{"compound": "Ta2N", "space_group": "P-31m", "system": "C interstitial, another low site, C next to 6 Ta, host N displaced off the lattice sites, 2.14 Å from the nearest ideal Ta site", "method": "DFT-r2SCAN", "energy quantum of the softest of the three localised carbon vibrations with the host held fixed [meV]": 82, "energy quantum of the second-highest of the three localised carbon vibrations with the host held fixed [meV]": 84, "energy of the highest of the three local vibrational modes of C in a frozen host lattice [meV]": 84}
{"compound": "Hf", "space_group": "P63/mmc", "system": "C trapped at a vacancy, C next to 6 Hf", "method": "DFT-r2SCAN", "energy quantum of the softest of the three localised carbon vibrations with the host held fixed [meV]": 70, "energy quantum of the second-highest of the three localised carbon vibrations with the host held fixed [meV]": 72, "energy of the highest of the three local vibrational modes of C in a frozen host lattice [meV]": 72}
{"compound": "Ta4N3", "space_group": "I4/mmm", "system": "C_i diffusion, on the way C takes a site of N and pushes that atom out, at the highest saddle for diffusion in three dimensions, C next to 4 Ta, host N displaced off the lattice sites", "method": "DFT-r2SCAN", "lower local-mode energy ħω_⊥ of carbon transverse to the path (frozen host) [meV]": 47, "higher vibrational energy ħω of C perpendicular to the migration path (host atoms fixed) [meV]": 137}
{"compound": "AlTi2N", "space_group": "P63/mmc", "system": "C interstitial, most stable site, C takes a site of N and pushes that atom out, C next to 6 Ti, host N displaced off the lattice sites", "method": "DFT-r2SCAN", "energy quantum of the softest of the three localised carbon vibrations with the host held fixed [meV]": 68, "energy quantum of the second-highest of the three localised carbon vibrations with the host held fixed [meV]": 81, "energy of the highest of the three local vibrational modes of C in a frozen host lattice [meV]": 84}